Simulation summary

the Mo5Si3 film grown by thermal ALD from sequential MoF5 and SiH3N(CH3)2 exposures, in that order, on Si-terminated Mo5Si3(110) (doses: 10 Pa for 2 s then 100 Pa for 10 s, with 5 s purges) was studied in a mean-field microkinetic model on r2SCAN+rVV10//rev-vdW-DF2 (worse than guessing on published processes) (remark: this model missed its lab check; growth from the precursor alone may be false; some by-products' volatility is assumed; saturation is unsure, as dense layers rebuild the surface; no growth of Mo5Si3; that may be false, as this functional puts deposition too far uphill), where its net Mo GPC at 100 °C equals 0.00 atoms/nm² and its net Si GPC at 100 °C equals 0.00 atoms/nm².